Simulation summary

compound	symmetry	system	functional	remark	result	measured
TaNbSi4	P2	-	revPBE	doubtful: it includes the strain energy of another functional's geometry	enthalpy of formation -0.49 eV atom⁻¹	-
Ag2PtNi	P3m1	-	SCAN	-	N(E) within ~0.2 eV of EF 0.471 states/eV per atom; average Fermi velocity 6.280 10⁵ m/s; degree of spin polarisation around EF -30.88 %; maximum spin magnetic moment on a single atom 1.106 μ_B	-
Cd3MgSn2O8	Pm, no. 6	-	PBE0@PBE	-	theoretical smallest direct gap 3.153 eV	-
Ta2NbN3	P-6	+0.5% biaxial strain in the (10-10) plane	PET-OMAD-S (machine-learned potential)	-	energy relative to the unstrained structure 0.895 meV atom⁻¹; mean in-plane stress σ∥ (positive = tensile) 2.637 GPa	-
MoZr2N3	P-3m1	-	optB88-vdW	-	enthalpy of formation -1.42 eV atom⁻¹	-
Ga2Al2As3Bi	Pm, no. 6	-	PET-MAD-S 1.6+D3(BJ) (machine-learned potential)	-	mean atomic volume 24.7 Å³/atom	-
CsKHCl	P4mm	-	DFT-LDA	doubtful: it includes the strain energy of another functional's geometry	enthalpy of formation -1.19 eV atom⁻¹	-
hexagonal La2O3	P-3m1	+2% uniaxial strain along [0001], other dimensions held	HSE06@PBE	-	theoretical band gap Eg 5.83 eV	unstrained La2O3 (P-3m1): band gap 5.5 eV